ZnGa$_{2}$SnN$_{4}$ [I-4, tetragonal] was studied in PET-OMAD-S (machine-learned potential), where its bulk elastic modulus equals 161 GPa.
TiNiAl2 [Cmcm] (on the lattice of ScNiAl2) was studied in BEEF-vdW, where its density of electronic states g(E) within roughly 0.2 eV on either side of the Fermi level equals 0.752 states/eV per atom.
Within PET-MAD-S 1.6 (machine-learned potential), ZnCd$_{2}$Ge$_{3}$As$_{6}$ [C2, monoclinic] is found to have a bulk elastic modulus of 62 GPa.
Within PBEsol, CsAuCdSe$_{2}$ [Cmme, orthorhombic] (remark: without LO-TO splitting) is found to have a highest Γ-point phonon frequency of 233 1/cm.